Computed values

1. Al2PbZrO6 in R3, R3 order with 54% unlike pairs: PBEsol energy relative to the R3 ordering with 100% unlike pairs 17.55 meV atom⁻¹
2. Mg2YAsO6 in R3, R3 order with 23% unlike pairs: LDA (remark: doubtful: it includes the strain energy of another functional's geometry) energy relative to the R3 ordering with 100% unlike pairs 0.490 meV atom⁻¹
3. PdCo2RhO6 in R3, R3 order with 75% unlike pairs: CHGNet 0.3.0 (machine-learned potential) energy relative to the R3 ordering with 100% unlike pairs 7.042 meV atom⁻¹
4. NiGaSi2O6 in R3, R3 order with 46% unlike pairs: PBEsol (remark: doubtful: a label or description may not fit the structure that was computed) energy relative to the R3 ordering with 100% unlike pairs -120.7 meV atom⁻¹
5. KYIn2Cl6 in R3, R3 order with 40% unlike pairs: HSE06 (remark: doubtful: it relaxed to a cell whose proportions differ from the given one's by over 8%) energy relative to the R3 ordering with 100% unlike pairs 5.422 meV atom⁻¹
6. NaLiTa2O6 in R3, R3 order with 50% unlike pairs: LDA (remark: doubtful: it includes the strain energy of another functional's geometry) energy relative to the R3 ordering with 100% unlike pairs 169.5 meV atom⁻¹
7. KScIn2Br6 in R3, R3 order with 70% unlike pairs: HSE06 (remark: doubtful: a label or description may not fit the structure that was computed) energy relative to the R3 ordering with 100% unlike pairs 0.760 meV atom⁻¹
8. KScBi2O6 in R3, R3 order with 38% unlike pairs: PBEsol energy relative to the R3 ordering with 100% unlike pairs -5.467 meV atom⁻¹
9. Mg2ScWO6 in R3, R3 order with 12% unlike pairs: PBEsol energy relative to the R3 ordering with 100% unlike pairs 156.9 meV atom⁻¹
10. NaLu2NbO6 in R3, R3 order with 12% unlike pairs: PBEsol energy relative to the R3 ordering with 100% unlike pairs 124.7 meV atom⁻¹
11. Na2ScInCl6 in R3, R3 order with 50% unlike pairs: r2SCAN (remark: doubtful: it includes the strain energy of another functional's geometry) energy relative to the R3 ordering with 100% unlike pairs -13.22 meV atom⁻¹
12. LiNaPb2Cl6 in R3, R3 order with 25% unlike pairs: PBEsol energy relative to the R3 ordering with 100% unlike pairs 13.18 meV atom⁻¹
13. Mg2RuFeO6 in R3, R3 order with 54% unlike pairs: PET-OMat-S (machine-learned potential) energy relative to the R3 ordering with 100% unlike pairs -4.704 meV atom⁻¹
14. FeBi2PbO6 in R3, R3 order with 42% unlike pairs: PET-OMat-S (machine-learned potential) energy relative to the R3 ordering with 100% unlike pairs -1.169 meV atom⁻¹
15. Na2MgHgF6 in R3, R3 order with 46% unlike pairs: HSE06 energy relative to the R3 ordering with 100% unlike pairs 12.39 meV atom⁻¹
16. CdCr2VO6 in R3, R3 order with 38% unlike pairs: PET-OMat-S (machine-learned potential) energy relative to the R3 ordering with 100% unlike pairs 4.471 meV atom⁻¹